First-principles data

At the r2SCAN+D3(BJ) level, rhombohedral Ge2O3H2 [R-3, #148] shows a D_calc of 3.579 g/cm3, an average distance from each atom to its closest neighbor of 1.611 angstrom, an a-axis lattice constant of 9.005 angstrom, a c lattice constant of 15.48 angstrom and a ⟨d⟩ from the Ge site to its 4 NNs of 1.695 angstrom. At the rev-vdW-DF2 level, monoclinic Zr2TiS6 [C2/m, #12] shows a D_calc of 3.672 g/cm3, an average distance from each atom to its closest neighbor of 2.489 angstrom, an a-axis lattice constant of 13.09 angstrom, a b of 3.573 angstrom, a c lattice constant of 8.452 angstrom and an angle β between the conventional lattice vectors a and c of 104.8 degrees.